Computed values

Crystal, Space group, Theory, Result
Mo3OsBe8, P3m1, r2SCAN, bulk resistivity times mean free path along the axis where the product is largest 17.4 ×10⁻¹⁶ Ω m²
Mg2Au6ZnAl, P-1, r2SCAN, bulk resistivity times mean free path along the axis where the product is largest 15.2 ×10⁻¹⁶ Ω m²
IrPt3Ge4, Pm, r2SCAN, bulk resistivity times mean free path along the axis where the product is largest 29.8 ×10⁻¹⁶ Ω m²
RaInSb, Pnma, r2SCAN+rVV10, bulk resistivity times mean free path along the axis where the product is largest 742 ×10⁻¹⁶ Ω m²
Ca2Fe2C3, C2/m, r2SCAN, bulk resistivity times mean free path along the axis where the product is largest 44.7 ×10⁻¹⁶ Ω m²
Sn5BiSb4, I4/mmm, r2SCAN+rVV10, bulk resistivity times mean free path along the axis where the product is largest 11.0 ×10⁻¹⁶ Ω m²
YPt3Ga3, R-3, r2SCAN, bulk resistivity times mean free path along the axis where the product is largest 33.7 ×10⁻¹⁶ Ω m²
Ni2Cu3Zn3, Pmmm, r2SCAN, bulk resistivity times mean free path along the axis where the product is largest 11.2 ×10⁻¹⁶ Ω m²
Cu2PdTe2Se, C2/m, r2SCAN, bulk resistivity times mean free path along the axis where the product is largest 193 ×10⁻¹⁶ Ω m²
Er2Mn3Si5, P4/mnc, r2SCAN, bulk resistivity times mean free path along the axis where the product is largest 63.2 ×10⁻¹⁶ Ω m²; spin polarization of the current 7 %
Rh3SnB, P4/mbm, r2SCAN, bulk resistivity times mean free path along the axis where the product is largest 114 ×10⁻¹⁶ Ω m²
Ca2Ir3PtSn4, P-4m2, r2SCAN, bulk resistivity times mean free path along the axis where the product is largest 37.6 ×10⁻¹⁶ Ω m²